[GGA-PBEsol] CsK3Pb4O6 in R3: incompressibility = 21 GPa
[HSE12s] Ag2HgGeS3Se in Cm: incompressibility = 55 GPa
[GGA-PBEsol] La2CoAg3Si4 in C222 (remark: not the ground state): incompressibility = 113 GPa
[EAM (force field)] Ta4W2Mo3 in P-3m1: incompressibility = 232 GPa
[LDA+SOC] Na2MgSiTe4 in I-42m: incompressibility = 27 GPa
[GGA-PBEsol] AgHg2TlTe4 (silver mercury thallium telluride) in I-42m: incompressibility = 41 GPa
[HSE06] intermetallic Ta3HfW2 in P4/mmm: incompressibility = 201 GPa
[MACE-MPA-0 (machine-learned potential)] Ba2CuIrGe6 (barium copper iridium germanide) in Amm2: incompressibility = 62 GPa
[GGA-PBEsol] Cu2MgSiS4 in Pc: incompressibility = 82 GPa
[PET-OMAD-S (machine-learned potential)] Sc3AlAsS3 in Immm: incompressibility = 86 GPa
[GGA-PBEsol] HgZnS2 in P3m1: incompressibility = 66 GPa
[PET-MAD-S 1.6+D3(BJ) (machine-learned potential)] K4InI5 (potassium indium iodide) in I4/m: incompressibility = 14 GPa
[PET-OMAD-S (machine-learned potential)] intermetallic TiIrRuCu in Pmmm: incompressibility = 232 GPa
[PET-OMAD-S (machine-learned potential)] ordered LaSb0.5As0.5 in R-3m: incompressibility = 64 GPa
[GGA-PBEsol] intermetallic Mg3Sc2Ru in P4/mmm: incompressibility = 58 GPa
[HSE12s] intermetallic Ti2CuSn in P4/mmm: incompressibility = 119 GPa
[HSE06+D3(BJ)] InAl2Se3 (indium aluminum selenide) in C2/m: incompressibility = 31 GPa
[GGA-PBEsol] intermetallic AlNbMo4 in P-3m1: incompressibility = 225 GPa
[GGA-PBEsol] HfTi2InB in P4/mmm: incompressibility = 134 GPa
[PET-OMat-S (machine-learned potential)] Mg2SiGeAs4 in I-4: incompressibility = 54 GPa
[PET-OMat-S (machine-learned potential)] ordered GaP0.4As0.4Sb0.2 in I-4m2: incompressibility = 60 GPa
[PET-OMat-S (machine-learned potential)] La2ZnNiSb2 (lanthanum zinc nickel antimonide) in P-6m2: incompressibility = 72 GPa
[PET-OMat-S (machine-learned potential)] intermetallic Mn3Pt2 in P4/mmm (remark: not the ground state): incompressibility = 152 GPa
[GGA-PBEsol] Rb2SeI6 in Fm-3m: incompressibility = 14 GPa